## trigonal Y<sub>2</sub>S<sub>3</sub> (P-3m1, trigonal)
DFT-LDA results
theoretical VBM–CBM gap: 1.50 eV
experiment: Y2S3 (monoclinic, P21/m): band gap 2.58 eV

## tetragonal CdNi<sub>6</sub>V (P4/mmm, tetragonal)
PET-OMat-S (machine-learned potential) results
wavenumber of the lowest-lying optical phonon at the Brillouin zone centre (negative if imaginary): 106.2 cm-1